Simulation summary

| formula | symmetry | case | method | result |
|---|---|---|---|---|
| Li₂ZrO₃ | C2/c, monoclinic | - | r²SCAN | shear modulus G 52 GPa; modulus of elasticity in tension 133 GPa |
| BeSnAsP(010) surface | I2₁2₁2₁, orthorhombic | slab: large | the study of adsorption in HSE06 (starting from r2SCAN+rVV10's structures) | CO adsorption energy (HSE06) -0.96 eV |
| Cs₅HI₄ | P4/m, tetragonal | - | HSE06 | calculated band-gap energy 4.07 eV |
| Ru₂Ir₃B₃(013) surface | Amm2, orthorhombic | - | r²SCAN | surface formation energy 2.49 J m⁻² |
| MgPd4 | P213 | (201) surface | r²SCAN | surface formation energy 1.51 J m⁻² |
| K₄IrAgSn₉ | Fmm2, orthorhombic | - | r2SCAN+rVV10 | area-weighted mean surface energy from the Wulff construction 0.20 J m⁻²; Wulff area fraction of the main facet family 37 %; flatness of the Wulff construction 1.02; formation energy of a 5 nm nanoparticle -0.150 eV/atom |
| NaCaBiMoO₆ | P2₁, monoclinic | - | HSE06 | calculated minimum direct band gap 4.05 eV; calculated Eg (with SOC) 3.95 eV |
| GaIrV2O8 | Pnnm | - | r2SCAN+U | cell volume per atom 11.9 Å3/atom |
| YAl₃C₃ | P6₃/mmc, hexagonal | - | r2SCAN, harmonic | lowest Γ-point optical phonon frequency (r2SCAN, negative if imaginary) 31 cm^-1; frequency of the top phonon branch at Γ at the r2SCAN level, ignoring LO-TO splitting 852 cm^-1; r2SCAN frequency of the softest cell-doubling mode (imaginary shown as negative) -101 cm^-1; most negative vibrational frequency with the r2SCAN meta-GGA (0 if all frequencies are real) -101 cm^-1; highest r2SCAN phonon frequency 861 cm^-1 |
| PbSn₃O₈ | P3̄m1, trigonal | - | HSE06 | calculated minimum direct band gap 2.87 eV |
| LiMg2Cd2AlTe6 | C2 | (101) surface | r2SCAN+rVV10 | ionization potential (semilocal DFT) 5.84 eV; electron affinity Eea calculated with a semilocal XC functional 3.44 eV |
| K3Er2IrS6 | C2/m | - | r²SCAN | volumetric mass density 4.94 g/cm³; formation energy ΔEcp relative to the most competing phases 93 meV per atom |